DFT results

gas-phase dissociative ionization e⁻ + tmeda → CH3NCH2CH2N(CH3)2 + CH3⁺ + 2 e⁻, parent molecule: tetramethylethylenediamine by r²SCAN-D4//ωB97X-D3(BJ) -> 0 K thermochemical limit for the reaction 13.00 eV
dissociative electron ionisation of an isolated MgS molecule (products: Mg, S⁺, 2 e⁻) by PBE0-D3(BJ)//ωB97X-D3(BJ) (remark: not checked against measurements) -> 0 K thermochemical limit for the reaction 12.49 eV
the gas-phase dissociative electron attachment e⁻ + InOCl → InCl + O⁻ by r²SCAN-D4//ωB97X-D3(BJ) (remark: not checked against measurements) -> 0 K thermochemical limit for the reaction 0.88 eV
the gas-phase ion-pair formation e⁻ + HiPr-fmd → (CH3)2CHNCHNH⁻ + iPr⁺ + e⁻, parent molecule: N,N'-diisopropylformamidine by ωB97M-V//ωB97X-D3(BJ) (remark: not checked against measurements) -> 0 K thermochemical limit for the reaction 8.77 eV
gas-phase dissociative ionization e⁻ + BMeCl2 → BCl2 + CH3⁺ + 2 e⁻ by PBE0-D3(BJ)//ωB97X-D3(BJ) (remark: not checked against measurements) -> 0 K thermochemical limit for the reaction 14.40 eV
gas-phase ion-pair formation e⁻ + Rh(C5Me5)(cod) → Rh(C5Me5)⁻ + cod⁺ + e⁻, cod: 1,5-cyclooctadiene by B2GP-PLYP-D3(BJ)//ωB97X-D3(BJ) (remark: not checked against measurements; the double hybrid and the other functionals disagree) -> 0 K thermochemical limit for the reaction 12.40 eV
gas-phase dissociative electron attachment e⁻ + Fe(CO)3(OH2) → Fe(CO)2(OH2)⁻ (as loosely held pieces) + CO by B2GP-PLYP-D3(BJ)//ωB97X-D3(BJ) (remark: not checked against measurements; spin-contaminated; a ground state's spin is unsure) -> 0 K thermochemical limit for the reaction 1.11 eV
dissociative ionization of gaseous RuF₂Cl into RuF₂ + Cl⁺ + 2 e⁻ by electron impact by ωB97M-V//ωB97X-D3(BJ) (remark: not checked against measurements) -> 0 K thermochemical limit for the reaction 15.41 eV
gas-phase ion-pair formation e⁻ + GaCl2(OtBu) → GaCl2⁻ + OtBu⁺ (rearranged) + e⁻ by B2GP-PLYP-D3(BJ)//ωB97X-D3(BJ) (remark: not checked against measurements) -> 0 K thermochemical limit for the reaction 6.66 eV
gas-phase electron-impact dissociative ionization e + CrH₂ → CrH⁺ + H + 2e by B2GP-PLYP-D3(BJ)//ωB97X-D3(BJ) (remark: not checked against measurements) -> 0 K thermochemical limit for the reaction 9.54 eV
dissociative ionization of gaseous GaH(OH₂) by electron impact to give GaH + H₂O⁺ + 2 e⁻ by PBE0-D3(BJ)//ωB97X-D3(BJ) (remark: not checked against measurements) -> 0 K thermochemical limit for the reaction 12.68 eV
gas-phase DEA reaction WI₂ + e⁻ → WI + I⁻ by ωB97M-V//ωB97X-D3(BJ) (remark: not checked against measurements) -> 0 K thermochemical limit for the reaction 0.19 eV